uranyl hydroxide (Pbca, orthorhombic) by r²SCAN+rVV10 → E_exf 37.5 meV Å⁻², E_exf 93 meV per atom, monolayer ionization energy 7.60 eV, monolayer electron affinity 4.64 eV